MgMn4O8 (space group R-3m), spins ferromagnetic / GGA-PBEsol / magnetic moment per atom 0.77 μB/atom
LiNbO3-type manganese(II) titanate, 4 GPa / TPSS / magnetic moment per atom 0.00 μB/atom
Sr₂MnFeO₆ (space group Fm3̄m) / GGA-PBE / magnetic moment per atom 0.70 μB/atom
ZnFeC2O6 (space group R-3) / AM05+U / magnetic moment per atom 0.40 μB/atom
CoAl (space group P2/m) / WC / magnetic moment per atom 0.18 μB/atom
MgFeAu (space group Amm2), 5 GPa / r²SCAN / magnetic moment per atom 0.93 μB/atom
Mn₄Ni₃Pd (space group Im3̄m) / GGA-PBE / magnetic moment per atom 0.00 μB/atom
Mg₂ZrVS₆ (space group R3) / r²SCAN / magnetic moment per atom 0.10 μB/atom
Re2S3Te (space group P3m1) / PBE+D3(BJ) / magnetic moment per atom 0.07 μB/atom
MnSnN₂ (space group C2/m) / r²SCAN / magnetic moment per atom 0.00 μB/atom
Ni3Sb (space group R-3m) / r2SCAN+rVV10 / magnetic moment per atom 0.28 μB/atom
VS2 (space group Pa-3) / r²SCAN / magnetic moment per atom 0.56 μB/atom
Ni₃SnTeO₈ (space group Fdd2) / r²SCAN / magnetic moment per atom 0.15 μB/atom
L10 NiFe (space group P4/mmm) / optB88-vdW / magnetic moment per atom 1.60 μB/atom [experiment: Fe0.5Ni0.5 (alloy, Fm-3m): saturation moment per atom 1.56 μB (single crystal, 300 K, disordered, volume magnetization)]
LuScMn₂O₆ (space group P3̄m1) / r²SCAN / magnetic moment per atom 0.80 μB/atom
NiAs-type chromium(II) telluride, (0001) in-plane biaxial strain of +2%, no out-of-plane cell relaxation / GGA-PBEsol (remark: not the ground state) / magnetic moment per atom 0.00 μB/atom [experiment: unstrained CrTe (NiAs type, P63/mmc): saturation moment per atom 1.15 μB]
antiperovskite Gd₃AlC, -0.5% isotropic strain within the (001) plane / GGA-PBE / magnetic moment per atom 4.25 μB/atom
NaFeTlO₃ (space group Fddd) / r²SCAN / magnetic moment per atom 0.00 μB/atom
Co₃Pt₃Fe₂ (space group R3m) / r²SCAN / magnetic moment per atom 1.58 μB/atom
Fe6CoNi5 (space group P4/mmm), +1% biaxial strain in the (001) plane / GGA-PBEsol / magnetic moment per atom 1.67 μB/atom
Ba₂MnSnO₆ (space group P3̄m1), -0.5% strain applied along the [0001] axis / GGA-PBE / magnetic moment per atom 0.30 μB/atom
CaMnAsBr (space group Pmm2) / LDA (remark: not the ground state) / magnetic moment per atom 1.23 μB/atom
MgCoNbO₄ (space group P4₁22) / PBE+U / magnetic moment per atom 0.29 μB/atom
MoVS₄ (space group P6̄m2) / LDA / magnetic moment per atom 0.00 μB/atom
Zr5CrN6 (space group Pmmm), on the lattice of Zr5TiN6 / revPBE / magnetic moment per atom 0.22 μB/atom
CrTaC₂ (space group P4/mmm) / r2SCAN+rVV10 / magnetic moment per atom 0.62 μB/atom
FeZr₂O₅ (space group Cmcm) / PBE+U / magnetic moment per atom 0.50 μB/atom
manganese disulphide (space group Pnnm), uniaxial [100] strain of +1.5%, laterally clamped / AM05 / magnetic moment per atom 0.00 μB/atom
FeCo₅Pt₆ (space group Cmmm) / GGA-PBE / magnetic moment per atom 1.22 μB/atom
rutile CrO2 (space group P42/mnm), started as rutile / PW91 / magnetic moment per atom 0.67 μB/atom [experiment: saturation moment per atom 0.667 μB (rutile)]
AgCrZrS₄ (space group P2/m), with the lattice vectors of AgCrZrSe₄ / GGA-PBE / magnetic moment per atom 0.43 μB/atom
SrBeTiPb₂ (space group P4/nmm), (001) in-plane biaxial strain of +1.5%, no out-of-plane cell relaxation / MS2 (remark: doubtful) / magnetic moment per atom 0.37 μB/atom